Fe5Si3 in P63/mcm by LDA -> magnetization M 0.9 μB/atom [measured: saturation moment per atom 0.606 μB (D8_8 (Mn5Si3 type), 0 K)]
TiZn2 in P63/mmc by PBE -> magnetization M 0.4 μB/atom
TiMo2ReS8 in P3m1 by r2SCAN -> magnetization M 0.1 μB/atom
MnI2 (manganese(II) iodide), two-dimensional crystal, -2% uniaxial strain along the shortest lattice vector by PBEsol -> magnetization M 0.0 μB/atom
Fe3Pt2Mn in P4/mmm by WC -> magnetization M 2.1 μB/atom
monoclinic Cr3Se4, uniaxial [010] strain of +1.6%, laterally clamped by PBE -> magnetization M 1.4 μB/atom
CoLa2O6V in P4/mmm by PBEsol (remark: doubtful) -> magnetization M 0.2 μB/atom
In2NiF5 in Cmcm by r2SCAN -> magnetization M 0.0 μB/atom
Bi4GdLa3Pt4 in P-43m, uniaxial [001] strain of +1.5%, laterally clamped by PBE -> magnetization M 0.6 μB/atom
CoFe2Pt in R3m by r2SCAN -> magnetization M 2.0 μB/atom
CoCu2 in P-3m1 by PBE+D2 -> magnetization M 0.5 μB/atom
Cu2O4Si in I-42m by PBEsol+U (remark: not the ground state) -> magnetization M 0.3 μB/atom
CoH2Sc in Pmmm by LDA -> magnetization M 0.0 μB/atom
AgCu2F3 in P-3m1 by r2SCAN -> magnetization M 0.1 μB/atom
Li2VGaO4 in P2/m, on the lattice of Li2VAlO4 by PBE -> magnetization M 0.2 μB/atom
TbH2 (terbium dihydride) in Fm-3m by LDA (VWN) (remark: not the ground state) -> magnetization M 2.0 μB/atom
BaGd in Pm-3m, (001) in-plane biaxial strain of -1% by r2SCAN -> magnetization M 4.0 μB/atom
Ba2FeMnO6 in P4/mmm by PBEsol -> magnetization M 0.7 μB/atom
Mn3O8SiSn3 in Cmc21 by PBE+U -> magnetization M 0.3 μB/atom
AlBa4FeNb2O12 in Amm2, +3% uniaxial deformation along [010] by HSE06 -> magnetization M 0.2 μB/atom
CoNiO6Sr2 in P4/mmm, (100) in-plane biaxial strain of -1.2% by PBEsol -> magnetization M 0.4 μB/atom
B2Fe3Li2 in Pbam by PBE -> magnetization M 0.5 μB/atom
CdEuO6Ti2 in Fm-3m, at a pressure of 12 GPa by PBEsol -> magnetization M 0.7 μB/atom
AgPtRu4 in P4/mmm by r2SCAN -> magnetization M 0.9 μB/atom